AlCl₃ on pristine rutile-type SnO₂(110), adsorbed as the whole molecule, 0.78 per square nanometre by r2SCAN+rVV10 (remark: partly dissociated, with a bond stretched by over 18%) => q$_{ads}$ (Bader, net) 0.37 e, adsorption-induced vacuum level shift 0.48 eV
gas-phase reaction TaCl4(OSiH3) → TaCl3(OSiH3) + Cl by ωB97M(2)//PBE0-D3(BJ) => bond strength as the dissociation enthalpy at T = 298 K 375.9 kJ/mol
gaseous trimethylantimony (SbMe3), Sb atom (bonded to 3 C), isolated molecule by PBEsol ΔSCF on r2SCAN+rVV10 geometries (remark: its lab check passed, but lacked some of these elements) => Sb 3d5/2 chemical shift referenced to the antimony atom bonded to 3 H in the free SbH$_3$ molecule -1.12 eV
a parallel bilayer of WSe2 sliding from AbA BcB to AbA CaC stacking, at -2% biaxial strain, sites lettered from the bottom, anions in capitals by optB86b-vdW (remark: not checked against measurements; sensitive to the choice of valence shells) => FK-model line energy of a shear stacking boundary 0.966 eV/nm, tensile-type domain boundary energy (Frenkel-Kontorova) 1.506 eV/nm, width of a tensile stacking boundary according to the Frenkel-Kontorova model 7.09 nm
interstitial H near the interface of HfO$_2$/SiO$_2$ on Si(001), 6.5 Å into Si from interface 1, upper Si(001)/SiO$_2$ interface, 2 Si bonds at q = +1, 1 Si bonds at q = -1 by DFT-HSE06 (remark: one site in one model; this method missed its lab check) => A$_{iso}$(29Si) of the atom with the highest spin population, q = 0 -123.3 MHz
Zr adatom on the Si-terminated (010) surface of CrB-type ZrSi, most stable bulk-truncated termination by RPBE + transition-state theory with r2SCAN vibrations (remark: the same calculation in r2SCAN missed its lab check on pure metals' adatoms; uses lower magnetic states in which it wasn't relaxed) => log10 of the surface-defect hopping diffusivity in cm²/s at 300 °C, transverse to [001] -4.5, log10 of the surface mass-transport diffusivity δD (cm³/s) at 100 °C across [001], stoichiometric crystal -46.0, log10 of the surface mass-transport diffusivity δD (cm³/s) at 300 °C across [001], stoichiometric crystal -33.3, log10 of the surface mass-transport diffusivity δD (cm³/s) at 400 °C across [001], stoichiometric crystal -29.7
first transition state in the aqueous cleavage of the Ga-Sb bond of GaCl2(H2O)-SbH2 (a cluster model of GaSb) by acid hydrolysis with H3O⁺, 3 further explicit waters, etchant at 1 mol/L, hydrolysis; at this point: 2 H transfers by ωB97M-V/SMD//B3LYP-D4 => Wiberg bond order (WBO) of the gallium–antimony bond to the leaving group 0.86, IAO charge on the central Ga atom 0.76 e, IAO charge on the leaving Sb 0.53 e
SiCl$_2$CH$_3$(ads) → CH$_3$(ads) + SiCl$_2$(ads) on Ni(111) by RPBE//rev-vdW-DF2 (remark: not checked against measurements) => ΔE$_{rxn}$ (species adsorbed separately) 0.25 eV
EI fragmentation InCl$_2$(NH$_3$) + e⁻ → [NH$_3$]⁺ + InCl$_2$ + 2e⁻ (gas phase) by ωB97M-V//ωB97X-D3(BJ) (remark: not checked against measurements) => 0 K thermochemical limit for the reaction 11.02 eV
clean (110) surface of tungsten, reaction Ti(NMe2)4 → Ti(NMe2)3* + NMe2* (Ti(NMe2)4 = tetrakis(dimethylamido)titanium), surface cell area 1.13 nm², p = 10 Pa by transition-state theory on r2SCAN+rVV10 (remark: this method missed its lab check on sticking probabilities; the product can fall back, so it assumes a further step that takes 1 s; with estimated vibrations) => log10(r$_{net}$ / s⁻¹) per site at 150 °C, competing reactions neglected -2.9, log10(r$_{net}$ / s⁻¹) per site at 250 °C, competing reactions neglected -2.3, log10(r$_{net}$ / s⁻¹) per site at 350 °C, competing reactions neglected -2.0, log10(r$_{net}$ / s⁻¹) per site at 450 °C, competing reactions neglected -1.7
reaction Mo(CH3C(CH2)(CH3)N)((CH3)3CN)(N(CH3)2)2* → Mo((CH3)3CN)(N(CH3)2)2* + CH3C(CH2)(CH3)N* on Mo(111) by rev-vdW-DF2 (remark: this method missed its lab check; further bonds break past the saddle) => barrier height from the adsorbed reactant to the transition state 0.24 eV
amorphous In-Ga-Zn oxide (In:Ga:Zn = 1:3:2), Ga atom (with a share of the trapped electrons; neighbours O at 1.87, 1.89 and 1.95 Å; nearest metal Zn at 2.57 Å; 1.38 Å from the defect) at an O vacancy (charge 0; the missing O was bonded to 1 In, 1 Ga and 2 Zn; nearest metals Ga at 1.4 Å, Zn at 1.4 Å, In at 2.5 Å, Zn at 2.7 Å and Zn at 3.4 Å) by HSE06 ΔSCF on r2SCAN geometries (remark: not checked against measurements; a learned potential made the glass) => Ga 2p BE shift vs. mean Ga BE of the defect-free film -0.66 eV
aluminum nitride [P6$_3$mc, #186], ordered substitutional alloy with Sc occupying 1/2 of the Al sites, wurtzite phase, neutral AlScN$_2$ cell with P3m1 symmetry, Sc ordered in complete (0001) layers, under uniaxial tensile stress along [0001] by DFT-r2SCAN => Sc-N bond length (most elongated bond of this type) under a tensile strain of 0% 2.157 Å, Sc-N bond length (most elongated bond of this type) under a tensile strain of 1% 2.162 Å, Sc-N bond length (most elongated bond of this type) under a tensile strain of 2.5% 2.172 Å, Sc-N bond length (most elongated bond of this type) under a tensile strain of 5% 2.195 Å, Sc-N bond length (most elongated bond of this type) under a tensile strain of 7.5% 2.228 Å, Sc-N bond length (most elongated bond of this type) under a tensile strain of 10% 2.272 Å
bare α-Al$_2$O$_3$ (0001) substrate, C atom (in C6H16NSi; bonded to H, 2 C and N; one of 2 alike) of reacted SiH3(NiPr2) (split into C6H16NSi (on Al and O) and H (on Al)), 0.73 nm⁻² coverage by r2SCAN on r2SCAN+rVV10 geometries (remark: other products may be lower) => Bader charge on C in the ground state 0.28 e, Bader charge on core-ionised C, counting the hole's positive charge -0.76 e, change in adsorbate Bader electron population from the ground state to the core-hole state (overestimates electron transfer) 0.12, max–min spread in initial-state C 1s chemical shifts among like atoms 0.05 eV
zinc-blende boron phosphide [F-43m, #216], Ge substitutional on B, defect charge of +1 by r2SCAN + T-matrix (remark: not checked against measurements) => ν$_{res}$ for phonon scattering 5.0 THz
added tin atom in sp²-hybridized amorphous BN, E$_F$ halfway between the valence and conduction band edges by DD-PBE0 on r2SCAN geometries (remark: not checked against measurements; the glass is a bond-switching model; no lower charge was tried; this method may prefer other sites) => preferred charge state 2 e
Sc$_3$MgRu$_2$ [P4/mmm, #123], monocrystalline with (101) top facet, current flow in the plane of that facet and normal to [010], zero surface specularity by r2SCAN + a Boltzmann size-effect model (remark: not checked against measurements; its bulk resistivity comes from a calculation that missed its lab check) => resistivity of a 5 nm wide square wire at 295 K 26.2 μΩ-cm, resistivity of a 10 nm wide square wire at 295 K 18.3 μΩ-cm, resistivity of a 20 nm wide square wire at 295 K 14.3 μΩ-cm
Cu(100) with a top layer of composition Cu0.75Cr0.25 by r2SCAN+rVV10 (remark: the added element's arrangement is assumed) => work function Φ 4.40 eV
wurtzite AlN with 25% La on the cation sublattice, stress-free, Al$_{36}$La$_{12}$N$_{48}$ SQS supercell, one configuration, monodomain by DFT-PBEsol (remark: not checked against measurements) => piezoelectric stress constant e33 1.25 C m⁻², piezoelectric stress constant e31 -0.76 C m⁻², piezoelectric stress constant e15 -0.64 C m⁻², e$_{31}$,f -1.24 C m⁻²
α-cristobalite SiO$_2$(101) at a single-silanol coverage of 4.9 groups/nm², etch step (*O)2ZrF2 + HCl(g) → (*O)ZrClF2···*OH (HCl adding across the Zr-O back bond; once the site has reacted with 1 HF; Zr in place of the reacting Si atom; the site also has a dative bond to *OH), 1.63 nm² supercell by r2SCAN+rVV10 (remark: charges from the smooth valence density) => summed Bader partial charge of the atoms supplied by the gas (transition state) -0.05 e, Bader charge summed over all atoms from the incoming gas in the adsorbed-product configuration 0.00 e
dissociative electron attachment to gas-phase HCN yielding CH⁻ + N, parent molecule: hydrogen cyanide by PBE0-D3(BJ)//ωB97X-D3(BJ) (remark: not checked against measurements) => 0 K thermochemical limit for the reaction 8.22 eV
a-HfO$_2$ (6.7 OH/nm²), reaction HexSH → C6H13S* + H* (by S-H scission; HexSH = hexanethiol), surface cell area 1.19 nm², p = 10 Pa by transition-state theory on ωB97M-V//r2SCAN+rVV10 (remark: r2SCAN+rVV10 missed its lab check on sticking probabilities; one patch of a glass that a learned potential made; other bonds change too; the product can fall back, so it assumes a further step that takes 1 s; with estimated vibrations) => log10(r$_{net}$ / s⁻¹) per site at 150 °C, competing reactions neglected -5.1, log10(r$_{net}$ / s⁻¹) per site at 250 °C, competing reactions neglected -6.2, log10(r$_{net}$ / s⁻¹) per site at 350 °C, competing reactions neglected -7.5, log10(r$_{net}$ / s⁻¹) per site at 450 °C, competing reactions neglected -8.5
gaseous MnMe(CO)2, name: dicarbonyl(methyl)manganese by binary-encounter-Bethe (BEB) theory on Hartree-Fock orbitals with an ωB97M-V threshold (remark: not checked against measurements; Hartree-Fock's electronic state may differ from DFT's) => Maxwellian-averaged ionization rate coefficient at an electron temperature of 2 eV 5.7e-16 m³/s, Maxwellian-averaged ionization rate coefficient at an electron temperature of 3 eV 3.1e-15 m³/s, Maxwellian-averaged ionization rate coefficient at an electron temperature of 5 eV 1.6e-14 m³/s, Maxwellian-averaged ionization rate coefficient at an electron temperature of 10 eV 7.5e-14 m³/s
gaseous AlH2(iPr)⁺, doublet, cation of: dihydrido(isopropyl)aluminium by ωB97X-D3(BJ) => Al–H distance (center to ligand) 1.556 Å, Al–C distance (center to ligand) 2.176 Å, smallest C–Al–H valence angle 107 deg, maximum C–Al–H valence angle 108 deg, θ(H–Al–H) 145 deg